Crystal	Case	Functional	Theoretical electronic band gap [eV]
FeGe<sub>2</sub>	(100) film, film thickness ~9 Å	PBEsol	0.00